[r2SCAN+SOC] Y2ZrPd9 [P4/mmm], neutral H_i center, 24-site supercell, all Δμ = 0 relative to the elemental phases (remark: doubtful: it includes the strain energy of another functional's geometry): defect formation energy = -0.17 eV
[r2SCAN+SOC] Nb4Ir3Rh [Pmmm], neutral Ir vacancy (next to 4 Ir and 8 Nb), 32-atom cell, from the pure elements (remark: doubtful: it includes the strain energy of another functional's geometry): defect formation energy = 3.18 eV
[PBEsol] W3Ge [Pm-3n], neutral V_Ge center, W-rich case, periodic cell with 32 atoms: defect formation energy = 2.47 eV
[HSE06] In2STe2 [Fdd2], neutral In_Te center, 30-site supercell, all Δμ = 0 relative to the elemental phases (remark: doubtful: it includes the strain energy of another functional's geometry): defect formation energy = 1.90 eV
[LDA] Sc3Si5 [P1], neutral V_Sc center (8-fold site), Si-rich case, periodic cell with 32 atoms (remark: doubtful: it includes the strain energy of another functional's geometry): defect formation energy = 2.16 eV
[HSE06] Cs2SrMnBr6 [P-3m1], neutral V_Br center, 30-site supercell, all Δμ = 0 relative to the elemental phases (remark: doubtful: it includes the strain energy of another functional's geometry): defect formation energy = 4.42 eV
[BEEF-vdW] CrPd9Cu2 [P4/mmm], neutral V_Pd center (site 3 of 4), 48-site supercell, all Δμ = 0 relative to the elemental phases (remark: not the ground state; doubtful: it includes the strain energy of another functional's geometry): defect formation energy = 0.70 eV
[LDA] YGaGe [P3m1], neutral V_Y center, 24-site supercell, all Δμ = 0 relative to the elemental phases (remark: doubtful: it includes the strain energy of another functional's geometry): defect formation energy = 3.32 eV
[TM] Ni3GeSi2 [P21/m], neutral Ge_Ni center (next to 2 Ge, 4 Ni and 4 Si), 24-site supercell, all Δμ = 0 relative to the elemental phases (remark: doubtful: it includes the strain energy of another functional's geometry): defect formation energy = 3.22 eV
[SevenNet-0 (machine-learned potential)] CdHgZnSe3 [P1], neutral V_Zn center (site 1 of 2), 24-site supercell, all Δμ = 0 relative to the elemental phases: defect formation energy = 2.16 eV
[MACE-MPA-0 (machine-learned potential)] C14 Nb2Ni3Si, neutral V_Si center, 36-site supercell, all Δμ = 0 relative to the elemental phases: defect formation energy = 3.67 eV
[r2SCAN+rVV10] TlSe-type KInS2, neutral H_i center, 32-site supercell, all Δμ = 0 relative to the elemental phases: defect formation energy = 2.29 eV
[r2SCAN] Ca5Sn2Sb [I4/mcm], neutral N_i center, 32-site supercell, all Δμ = 0 relative to the elemental phases: defect formation energy = -1.68 eV
[r2SCAN+D3(BJ)] YPdZnGe2 [I-4m2], neutral Ge_Pd center, 25-site supercell, all Δμ = 0 relative to the elemental phases (remark: doubtful: it includes the strain energy of another functional's geometry): defect formation energy = 3.10 eV
[optB88-vdW] TaNb7As3P5 [C2], neutral Nb_As center (next to 6 Nb), 32-site supercell, all Δμ = 0 relative to the elemental phases (remark: doubtful: it includes the strain energy of another functional's geometry): defect formation energy = 4.03 eV
[PBEsol] Sc2Pt8As [P4/mmm], neutral V_Pt center (site 3 of 3), 33-site supercell, all Δμ = 0 relative to the elemental phases: defect formation energy = 1.33 eV
[r2SCAN+SOC] MgV4GaC2 [P-6m2], neutral C vacancy, 32-atom cell, from the pure elements: defect formation energy = 3.11 eV
[rVV10] ZrSnS3Te [P3m1], neutral Li_i center, 24-site supercell, all Δμ = 0 relative to the elemental phases: defect formation energy = -1.64 eV
[PBEsol] In2GaAl2N5 [I-4m2], neutral V_N center (next to 2 Al and 2 Ga), 50-site supercell, all Δμ = 0 relative to the elemental phases: defect formation energy = 3.93 eV
[HSE06] Sn3GeO8 [Cm], neutral V_Sn center (site 2 of 3), 36-site supercell, all Δμ = 0 relative to the elemental phases (remark: doubtful: it includes the strain energy of another functional's geometry): defect formation energy = 11.94 eV
[r2SCAN] V6RhCu [Pm-3], neutral Rh vacancy, 32-atom cell, from the pure elements: defect formation energy = 4.64 eV
[HSE06] TaNbPd [P4/nmm], neutral V_Nb center, 24-site supercell, all Δμ = 0 relative to the elemental phases (remark: doubtful: it includes the strain energy of another functional's geometry): defect formation energy = 3.53 eV
[PET-OMat-S (machine-learned potential)] PdSe6Cl2 [P21/c], neutral Cl_Pd center, 36-site supercell, all Δμ = 0 relative to the elemental phases (remark: doubtful: it includes the strain energy of another functional's geometry): defect formation energy = 1.59 eV
[PET-OMat-S (machine-learned potential)] Ga2AlN3 [C2221], neutral V_Ga center (site 1 of 2), 48-site supercell, all Δμ = 0 relative to the elemental phases: defect formation energy = 7.30 eV
[PET-OMAD-S (machine-learned potential)] SrZn2InGa [I4mm], neutral Zn_Sr center, 25-site supercell, all Δμ = 0 relative to the elemental phases: defect formation energy = 2.89 eV
[r2SCAN+D3(BJ)-ATM] Sc4CdZnO8 [F-43m], neutral H_i center, 28-site supercell, all Δμ = 0 relative to the elemental phases: defect formation energy = 2.29 eV
[r2SCAN] CaPdGa11 [P-1], neutral V_Ga center (12-fold site), 26-site supercell, all Δμ = 0 relative to the elemental phases (remark: doubtful): defect formation energy = -0.18 eV
[PBEsol] BaAu11Zn [P-1], neutral V_Au center (next to 10 Au), 26-site supercell, all Δμ = 0 relative to the elemental phases: defect formation energy = 0.70 eV
[PBEsol] La8As3P3N [R-3m], neutral V_La center (5-fold site), 30-site supercell, all Δμ = 0 relative to the elemental phases: defect formation energy = 3.44 eV
[PBEsol] ScZr7 [Immm], neutral V_Zr center (next to 2 Sc and 9 Zr), Zr-rich case, periodic cell with 24 atoms: defect formation energy = 1.71 eV
[HSE06] Pd5Al2 [P-1], neutral Pd_Al center, Al-rich case, periodic cell with 28 atoms (remark: doubtful: it includes the strain energy of another functional's geometry): defect formation energy = 3.55 eV
[r2SCAN] Ti3TaCoAl5 [P4mm], neutral V_Al center (site 5 of 5), 40-site supercell, all Δμ = 0 relative to the elemental phases: defect formation energy = 3.22 eV